First-principles data

mTASK gives the (100) surface of YSc4AlN6 [C2/m] (4.7 Å film) (remark: doubtful: the cell's symmetry or starting geometry may have kept it from a lower structure) a theoretical VBM–CBM gap of 0.00 eV.
HSE06 predicts that a neutral Cd vacancy (site 4 of 5) in Pb3Cd5S6Te2 [Cm] (32-atom cell, from the pure elements) has a formation energy of 1.73 eV.
WC gives V$_{Na}^{0}$ (10-fold site) in Na$_{4}$CdAs$_{2}$ [R$\bar{3}$m] (28-atom supercell, referenced to the pure elements) (remark: doubtful: it includes the strain energy of another functional's geometry) a formation energy of 1.85 eV.
LC-ωPBE predicts that S substituting for Br (3-fold site) in Cs3Li2Br5 [Cm] (1 in 15) (remark: doubtful) has a theoretical max. energy gap near E$_{F}$ of 7.749 eV.
vdW-DF2 gives Ag5Sn [Cmmm] (remark: doubtful: it relaxed to a cell whose proportions differ from the given one's by over 8%) an atomic volume of 21.5 Å3/atom.
MS1 gives a 2D slab of CaPb$_{2}$Br$_{6}$ [C2/m] (layer number N = 1) an IP of 7.14 eV.
HSE06 gives V$_{S}^{0}$ in Ti$_{4}$GaC$_{2}$S [P$\bar{6}$m2] (32-atom supercell, referenced to the pure elements) (remark: doubtful: it includes the strain energy of another functional's geometry) a formation energy of 3.74 eV.
r2SCAN predicts that the TiSe(110) surface [Pnma] (slab thickness = 7.5 Å) has an average distance from each atom to its closest neighbor of 2.487 Å, a height difference between the highest and lowest nuclei in the film of 7.926 Å and a separation of the closest pair of atoms of 2.429 Å.
r2SCAN gives Cl substituting for S (next to 5 Pb and 1 Sn) in Pb4SnS5 [C2/m] (1 in 15) (remark: doubtful) a substitutional energy of -0.56 eV.
LDA gives RuWO5 [Pmma] a density of states within about 0.4 eV of the Fermi energy of 0.253 states/eV per atom.
WC predicts that B$_{3}$P$_{2}$Sb [P3m1] has a theoretical highest occupied to lowest unoccupied eigenvalue gap of 0.000 eV.
r2SCAN gives a neutral Fe-on-Ni antisite (next to 2 Fe, 2 Mn, 6 Ni and 2 Pd) in MnFePd3Ni3 [P4mm] (32-atom cell) a mean radial shift ⟨Δr⟩ of the defect's first neighbours (negative if inward) of 0.013 Å and a largest atomic shift in the host crystal of 0.044 Å.
HSE06 gives the D0a TiCu$_{3}$(100) surface (slab thickness = 4.3 Å) a theoretical VBM–CBM gap of 0.00 eV.
LDA gives La$_{5}$PAs$_{4}$ [Immm] a density of states within about 0.2 eV of the Fermi energy of 0.123 states/eV per atom.
PBEsol gives Ga substituting for Si in Mn2Co3Si [Cmmm] (1 in 6) a density of states within about 0.4 eV of the Fermi energy of 0.602 states/eV per atom, a near-E$_{F}$ spin polarization of 72.16 %, a net spin magnetization integrated over the cell of 53.02 μB and a largest local magnetic moment (spin contribution) of 2.930 μB.
HSE06 gives the RbMgAgTe$_{2}$(100) surface [I$\bar{4}$m2] (slab thickness = 11.2 Å) an average distance from each atom to its closest neighbor of 2.942 Å, a height difference between the highest and lowest nuclei in the film of 9.780 Å and a separation of the closest pair of atoms of 2.680 Å.